[LDA (VWN)] Y₃Lu₂AlO₉ [P31m] (remark: doubtful: it includes the strain energy of another functional's geometry): energy of mixing from YLuO3 and YAlO3 in the P3m1 structure = -57.62 meV/atom